Simulation summary

r²SCAN run on AlOsNb6 (221) (Pm-3, #200) finished: WF = 3.8 eV
r²SCAN, against HSE06's band edges run on InZn2AgTe4 (I-42m, #121), substitutional tin on the zinc site finished: donor ionisation energy (EC − ED) = 0.75 eV, distance of the deepest charge transition level from the closer band edge = 0.71 eV
HSEsol run on Be6Cd23SrSe30 (P1, #1) finished: theoretical band-gap energy (incl. SOC) = 1.80 eV, density = 5.54 g/cc, energy relative to competing phases = 38 meV per atom
r²SCAN run on ordered HfGa1.5Al0.5 (Cmmm, #65) finished: total magnetic moment per atom = 0.0 Bohr magnetons per atom
G0W0@r²SCAN run on Nb3KO8 (P2_1/m, #11), start: r²SCAN finished: smallest direct quasiparticle gap from G0W0 on top of r2SCAN = 5.55 eV, difference between the direct and fundamental band gaps (G0W0 from r2SCAN) = 0.08 eV
r²SCAN+rVV10 run on InAsTe2 (R-3m, #166) finished: elongation of the Wulff polyhedron = 1, Wulff shape flatness = 1, weighted surface energy of the Wulff shape = 0.35 J/m^2, E_f of a 5 nm nanoparticle = -0.025 eV per atom, degree of sphericity of the equilibrium crystal habit = 0.96
r²SCAN run on La2GeS (100) (I4_1/amd, #141) (remark: on (100), O next to La, H to Ge and La) finished: ΔE‡_diss(H2O*, r²SCAN) = 0.50 eV, H2O dissociation TS energy (r2SCAN) = -0.32 eV, r2SCAN energy of H2O fragments coadsorbed on neighboring sites = -1.15 eV
r²SCAN run on GdNi2Al (P63/mmc) finished: total magnetic moment per atom = 0.0 Bohr magnetons per atom
RPBE run on AlHf3C (011) (Cmcm, #63), slab: large finished: adsorption energy of atomic hydrogen at the GGA-RPBE level = -0.925 eV
r²SCAN run on DyInO3 (P63cm) finished: rigidity modulus = 65 GPa, E-modulus = 172 GPa
HSE run on BaSrI4 (Imma) finished: theoretical smallest valence-to-conduction band separation at the same k-point = 4.73 eV, theoretical band-gap energy (incl. SOC) = 4.45 eV
r²SCAN run on pyrochlore Hf2La2O7 (111) finished: γ_surf = 1.2 J/m^2
r²SCAN run on ScHf3Si4 (Pm) finished: total magnetic moment per atom = 0.0 Bohr magnetons per atom
r²SCAN run on La5GeSe4 (I4/m, #87) finished: ΔEf = -2.1 eV per atom
r²SCAN+rVV10 run on AuOCl (R-3, #148) finished: total magnetic moment per atom = 0.0 Bohr magnetons per atom
r²SCAN+rVV10 run on ZnYCsTe3 (100) (Cmcm, #63) (remark: a learned potential puts a cut that couldn't be used 0.06 J/m² lower) finished: VBM depth below vacuum (semi-local functional) = 3.75 eV, semilocal EA = 2.14 eV
r²SCAN+rVV10 run on AgHg2AlTe4 (I-42m) finished: bulk modulus K = 46 GPa
a search for surface states (r²SCAN) run on Cu2CdGeSe2S2 (C2) finished: theoretical in-gap extent of unoccupied surface states below the bulk CBM = 0.00 eV, theoretical band gap narrowing due to occupied surface states = 0.00 eV, theoretical total extent of surface states into the band gap = 0.00 eV
r²SCAN+rVV10 run on NbZr2BiO8 (P-1, #2) finished: ΔEf = -3.1 eV per atom
r²SCAN, for its lowest face run on Pd5MgTe (P4/mmm, #123) finished: surface formation energy per unit area = 1.04 J/m^2, electron work function = 4.93 eV
r²SCAN+rVV10 run on Rb2SbBr5 (312) (I4mm, #107) finished: γ_surf = 0.2 J/m^2
r²SCAN run on Nb5Ga2Sb (I4/mcm), (100) surface finished: γ_surf = 2.3 J/m^2
r²SCAN run on HgCu2SiSeS3 (11-1) (Cm, #8) finished: γ_surf = 0.4 J/m^2
r²SCAN run on NiTbAs (P-6m2, #187) finished: average volume per atom = 18 Å^3/atom
r²SCAN run on AgHgS (C2/m) finished: average volume per atom = 24 Å^3/atom
GGA-PBEsol run on Li5As4 (C2/m, #12) finished: bulk modulus K = 36 GPa
r²SCAN+rVV10 run on ordered HgSe0.2S0.8 (R3m, #160) finished: average volume per atom = 26 Å^3/atom
r²SCAN+rVV10 run on Sc4BiSe3 (Pmmm, #47) finished: total magnetic moment per atom = 0.0 Bohr magnetons per atom
an optimally tuned hybrid (PBE-based) run on PbSb2O6-type CaSb2O6 (P-31m) finished: tuned fraction of short-range exact exchange = 26.5 %, mean-square spread of the Wannier orbital chosen for optimal tuning = 0.93 Å²
HSE run on SbO5As (P2_12_12_1, #19) finished: theoretical smallest valence-to-conduction band separation at the same k-point = 3.99 eV, theoretical band-gap energy (incl. SOC) = 3.97 eV
the study of a defect (r²SCAN, against HSE06's band edges) run on Ag2GeSeS2 (Cmc21), Cr on Ag's site finished: E_f(defect) at EF = (EV + EC)/2 for the most favorable chemical potentials = 1.34 eV
r²SCAN run on Mo4UNa6O18 (01-1) (P-1, #2) finished: γ_surf = 0.3 J/m^2